Computed values

Pb2SSe (R-3m), (11-20) surface, 8.5 Å film by PET-MAD-S 1.6 (machine-learned potential) -> γ_surf 0.3 J/m^2